Task: estimate the PET-MAD-S 1.6 (machine-learned potential) result for HfSi4C4Sn (Cm).
Answer: formation energy from the elements 0.15 eV per atom

Q: What does GGA-PBEsol give for Ti₂SeS (P3̄m1, #164)?
A: The formation energy from the elements is -1.40 eV per atom.

Q: What does PET-OMat-S (machine-learned potential) give for Cu3Au2AgPb2 (Amm2)?
A: The formation energy from the elements is 0.08 eV per atom.

Q: What does DFT-LDA give for Mo₂Ti₂WC₅ (R3m, #160) (remark: doubtful: it includes the strain energy of another functional's geometry)?
A: The formation energy from the elements is -0.39 eV per atom.

Q: What does HSE06 hybrid DFT give for Al₂SnNi₄Y (R3̄m, #166)?
A: The formation energy from the elements is -0.46 eV per atom.

Task: estimate the MACE-MPA-0 (machine-learned potential) result for Cu₃AsS₃Se (Cm, #8).
Answer: formation energy from the elements -0.19 eV per atom

Task: estimate the GGA-PBEsol result for AlB4N5 (I-4).
Answer: formation energy from the elements -1.24 eV per atom

Task: estimate the DFT-LDA result for MnGa2Al6 (P-62c) (remark: doubtful: it includes the strain energy of another functional's geometry).
Answer: formation energy from the elements -0.04 eV per atom